Calculated properties

* sigma-5 (310)[001] symmetric tilt grain boundary in fcc Ag with Te impurity, most stable site, one solute atom per 1.07 nm²: r2SCAN r_min(Te–Ag) measured from the solute 3.00 Å, Bader charge of the Te solute -0.23 e, atomic volume of the Te solute (Voronoi) 22.8 Å³